[r2SCAN] BaNiCuZn in R3m: Zn 3d orbital occupancy per atom = 10, occupied Zn 3d band centre relative to EF = -7.28 eV
[r2SCAN+U] Cu3Co4ZrO12 in Immm: O 2p orbital occupancy per atom = 5.0, occupied O 2p band centre relative to EF = -4.27 eV
[r2SCAN] Lu2HfIr3 in P4/mmm: Lu 5d orbital occupancy per atom = 2.2, occupied Lu 5d band centre relative to EF = -3.24 eV, Lu 4f orbital occupancy per atom = 14, occupied Lu 4f band centre relative to EF = -4.61 eV, Hf 5d orbital occupancy per atom = 2.9, occupied Hf 5d band centre relative to EF = -3.89 eV
[r2SCAN+rVV10] KPt2Se3 in R-3m: K 3p orbital occupancy per atom = 6.0, occupied K 3p band center relative to the valence band maximum = -13.85 eV, Pt 5d orbital occupancy per atom = 8.7, occupied Pt 5d band center relative to the valence band maximum = -2.71 eV, Se 4p orbital occupancy per atom = 4.5, occupied Se 4p band center relative to the valence band maximum = -3.16 eV
[r2SCAN] KCdRhF6 in Imma: K 3p orbital occupancy per atom = 6.0, occupied K 3p band center relative to the valence band maximum = -12.74 eV, Cd 4d orbital occupancy per atom = 9.9, occupied Cd 4d band center relative to the valence band maximum = -6.69 eV, Rh 4d orbital occupancy per atom = 7.0, occupied Rh 4d band center relative to the valence band maximum = -1.96 eV
[r2SCAN] LaMg4In15 in P4/mmm: La 5d orbital occupancy per atom = 2.5, occupied La 5d band centre relative to EF = -2.24 eV, La 4f orbital occupancy per atom = 0.1, occupied La 4f band centre relative to EF = -1.21 eV, In 5s orbital occupancy per atom = 1.3, occupied In 5s band centre relative to EF = -5.02 eV
[r2SCAN+U] RbPuF5 in P-1: F 2p orbital occupancy per atom = 5.5, occupied F 2p band center relative to the valence band maximum = -2.73 eV
[r2SCAN] MoO3 in Pm-3m: Mo 4d orbital occupancy per atom = 3.3, occupied Mo 4d band center relative to the valence band maximum = -4.59 eV, O 2p orbital occupancy per atom = 4.7, occupied O 2p band center relative to the valence band maximum = -2.78 eV
[r2SCAN] Ag2ZnGa6 in C2/m: Ga 4p orbital occupancy per atom = 2.1, occupied Ga 4p band centre relative to EF = -4.09 eV
[r2SCAN] Sr2PtZn3 in Fmmm: Pt 5d orbital occupancy per atom = 9.5, occupied Pt 5d band centre relative to EF = -2.87 eV, Zn 3d orbital occupancy per atom = 10, occupied Zn 3d band centre relative to EF = -7.43 eV
[r2SCAN] HfNb2Mo in Immm: Hf 5d orbital occupancy per atom = 2.9, occupied Hf 5d band centre relative to EF = -1.74 eV, Nb 4d orbital occupancy per atom = 4.2, occupied Nb 4d band centre relative to EF = -1.73 eV, Mo 4d orbital occupancy per atom = 5.4, occupied Mo 4d band centre relative to EF = -1.76 eV
[r2SCAN+rVV10] Ca8BiSb5 in I-4: Sb 5p orbital occupancy per atom = 4.8, occupied Sb 5p band centre relative to EF = -1.34 eV
[r2SCAN] KLuBeS3 in Cmcm: K 3p orbital occupancy per atom = 6.0, occupied K 3p band center relative to the valence band maximum = -13.01 eV, Lu 5d orbital occupancy per atom = 1.9, Lu 4f orbital occupancy per atom = 14, occupied Lu 4f band center relative to the valence band maximum = -3.57 eV, S 3p orbital occupancy per atom = 4.8
[r2SCAN] SrPdAl in Pbcm: Pd 4d orbital occupancy per atom = 9.5, occupied Pd 4d band centre relative to EF = -3.46 eV, Al 3p orbital occupancy per atom = 2.5, occupied Al 3p band centre relative to EF = -2.58 eV
[r2SCAN] ScZr2Co3 in P4/mmm: Sc 3d orbital occupancy per atom = 1.9, occupied Sc 3d band centre relative to EF = -1.85 eV, Zr 4d orbital occupancy per atom = 3.2, occupied Zr 4d band centre relative to EF = -2.42 eV, Co 3d orbital occupancy per atom = 7.8, occupied Co 3d band centre relative to EF = -2.22 eV
[r2SCAN] Sr3Pt3Ga8 in Immm: Pt 5d orbital occupancy per atom = 9.1, occupied Pt 5d band centre relative to EF = -3.38 eV, Ga 4s orbital occupancy per atom = 1.2, occupied Ga 4s band centre relative to EF = -6.46 eV, Ga 4p orbital occupancy per atom = 2.3, occupied Ga 4p band centre relative to EF = -3.13 eV